Calculated properties

At the DFT (LDA) level, an ultrathin sheet of Sn4Se3Te (in the unit cell of Ge4Se3Te) (remark: doubtful: the cells may differ in a second way, such as a distortion that only some of them made, so their differences needn't come from the stated change) shows an ionization potential (IP) of 3.92 eV. According to DFT (r2SCAN), Ni2SSe (Cmmm) has a mean density of states in a window of roughly ±0.4 eV centred on E_F of 0.615 states/eV per atom and a relative energy E_rel (reference: P-4m2 ordering) of 29.32 meV atom⁻¹. According to DFT-PBEsol, TiFeBC (P4/nmm) (remark: not the ground state) has a formation energy of -0.45 eV/atom. According to optB86b-vdW, tetragonal tin silicide (SnSi2) (I4/mmm) has a formation energy of 0.36 eV/atom. According to SevenNet-l3i5+D3(BJ) (machine-learned potential), InScO3 (R3m) has a cell volume per atom of 13.0 Å³/atom. According to GFN1-xTB (tight binding), monoclinic tantalum tungsten molybdenum sulfide (TaWMo2S8) (Cm) has a cell volume per atom of 17.1 Å³/atom. At the DFT (r2SCAN) level, monoclinic Ti5Cr3C2N2 (C2) (remark: doubtful) shows a magnetization M of 0.34 μB/atom. At the MGGAC level, tetragonal calcium iridium zinc carbide (Ca2IrZnC) (P4/mmm) (pressurized to 10 GPa) shows a calculated electronic band gap of 0.00 eV. According to DFT-PBEsol, orthorhombic Zr2Ru3CoSi2Ge (Amm2) has a cell volume per atom of 14.7 Å³/atom. According to HSE06+D3(BJ), triclinic PdO2F2 (P-1) (+0.8% biaxial strain parallel to (100)) has a calculated smallest direct gap of 2.163 eV. According to HSE06+D3, tetragonal XeF4 (xenon tetrafluoride) (I4/m) (pressurized to 2 GPa) has a calculated electronic band gap of 5.10 eV. According to PBEsol+DMFT, orthorhombic Ti2V2CN3 (Cmmm) (+1.2% [001] uniaxial strain) has a largest screened d-shell local moment in the paramagnetic phase of 0.388 μB, an instantaneous d-shell moment (maximum over sites) of 1.805 μB and a quasiparticle mass enhancement of 1.440.